Computed values

According to rev-vdW-DF2, Nb on one N site 2.1 Å below the TiN(100) surface (remark: this method missed its lab check on pure metals; metastable, as a structure with a displaced host atom lies over 1 eV lower) has a substitution energy (Nb taken from solid Nb, N returned to gaseous NH3 minus 3/2 H2) of 11.07 eV and a segregation energy (from the like site 4.3 Å deep, negative if this site is favored) of 0.27 eV. At the DFT (LDA) level, Ta,N-codoped polar orthorhombic Hf0.5Zr0.5O2 (Pca2₁) with Ta on 12.5% of cation sites and N on 6.25% of anion sites (no applied stress, one quasirandom Hf14Zr14Ta4O60N4 supercell, lowest-energy route found for polarity inversion of 32 f.u., path unconstrained) (remark: not checked against measurements) shows a switching barrier of 55.0 meV per formula unit. According to r2SCAN+rVV10, polar Pca2₁ HfO2 containing Gd on 12.5% of cation sites together with compensating O-site vacancies on 3.12% of O sites ((001) layer under equibiaxial strain of -2%, one Hf28Gd4O62 special quasi-random cell, domain-wall-free switching with interchange of spacer and polar sublayers) (remark: includes an atom's hop to another site) has a mean travel of the anions relative to the cations of 0.483 Å and an effective charge of an anion over its travel of -2.05 e. According to DFT (r2SCAN), Re diffusion along the (11-22)[1-100] symmetric tilt grain boundary in hcp Ru (remark: this method missed its lab check) has an energy of the substitutional Re above the most stable state of Re there of 0.00 eV and an energy of the pair of substitutional Re and a vacancy on Ru sites above the most stable state of Re there of 2.29 eV. According to DFT (r2SCAN), Sn on Hf's site next to interstitial N in monoclinic HfO2 (P21/c) (in its lowest form at each charge) (remark: not checked against measurements) has a transition level above valence band (-1/-3) of 2.99 eV, a pressure coefficient of the transition level's height above the valence band (-1/-3) of 16 meV/GPa and a pressure coefficient of the transition level's depth below the conduction band (-1/-3) of -11 meV/GPa. According to binary-encounter-Bethe (BEB) theory on G0W0 levels//ωB97X-D3(BJ), gaseous Ru(CO)3(py) (name: tricarbonyl(pyridine)ruthenium) (remark: not checked against measurements) has a total electron-impact ionization cross section at 50 eV of 27.4 Å², a total electron-impact ionization cross section at 70 eV of 29.4 Å², a total electron-impact ionization cross section at 100 eV of 29.1 Å², a total electron-impact ionization cross section at 200 eV of 23.8 Å², a total electron-impact ionization cross section at 500 eV of 14.4 Å² and a total electron-impact ionization cross section at 1000 eV of 8.80 Å². At the rev-vdW-DF2 level, the band of the antisymmetric C-H stretch of CH3 bonded to Si (4 modes per cell) at the reacting site after the step O-H* + SiMe3(OEt) → O-SiMe2(OEt)* + CH4 on amorphous SiO2 surface model (OH coverage = 4.1 nm⁻²) (cell covering 1.5 square nanometres) (remark: such values missed their lab check in r2SCAN+rVV10; one small patch, and a learned potential made the glass; the product may have lower forms) shows a harmonic wavenumber (intensity-weighted mean) of 3024 cm-1. At the DD-RSH-CAM level, K on B's site in Al7BN8 (Cm) (an ordered alloy) shows a distance from the K atom to its nearest neighbour, N (charge +4) of 2.43 Å, a displacement of the K atom from the lattice site (charge +4) of 1.06 Å, a distance from the K atom to its nearest neighbour, N (charge +3) of 2.53 Å, a displacement of the K atom from the lattice site (charge +3) of 0.93 Å, a distance from the K atom to its nearest neighbour, N (charge +1) of 2.38 Å and a displacement of the K atom from the lattice site (charge +1) of 0.10 Å. According to DFT (r2SCAN), a pair made of a Ge-for-Y substitution and a Zr-for-Y substitution (Ge_Y–Zr_Y) in bixbyite Y2O3 (charge state 0, on the Y site with 6 O neighbors at 2.28 Å and the Y site with 6 O neighbors at 2.25–2.33 Å) has a Bader charge of O (mean over 2 atoms 1.6 Å from the defect's centre) of -1.38 e, a Bader charge of O (one atom 2.6 Å from the defect's centre) of -1.43 e, a Bader charge of Y (one atom 2.9 Å from the defect's centre) of 2.21 e, a Bader charge of O (one atom 3.0 Å from the defect's centre) of -1.45 e, a Bader charge of O (one atom 3.1 Å from the defect's centre) of -1.44 e and a Bader charge of O (one atom 3.3 Å from the defect's centre) of -1.42 e. According to optB88-vdW//rev-vdW-DF2, SiH2CH3 adsorbed on Ni-terminated δ-Ni2Si(100) (axes b < a < c) precovered with 22.9 Ni per nm² (1.05 nm² of surface per periodic cell) (remark: the same calculation in rev-vdW-DF2 missed its lab check on clean surfaces) has a formation energy (against CH4(g), SiH4(g) and H2(g)) of -2.01 eV and a change in adsorption energy from the clean surface (positive if weaker) of -0.48 eV. According to BEEF-vdW on rev-vdW-DF2 geometries, an ordered monolayer of the carboxylic acid C12H24O3 (R-COOH → RCOO* + ½ H2, R = 11-hydroxyundecyl) on adsorbate-free Co(0001) surface (5.44 molecules/nm², 2 per cell) (remark: not checked against measurements; uncertain by about 0.2 μB) has a change in the ferromagnetic slab's spin moment on coating of 0.0 μB per molecule. According to ωB97X-D3(BJ), the transition state of the gas-phase protolysis Rh(hfac)(CO)2 + HCl → RhCl(CO)2 + Hhfac (singlet path; Hhfac: hexafluoroacetylacetone (enol), hfac: hexafluoroacetylacetonate) has a magnitude of the imaginary frequency of 125 cm-1 and a total Hirshfeld charge on the first reactant's atoms of -0.11 e.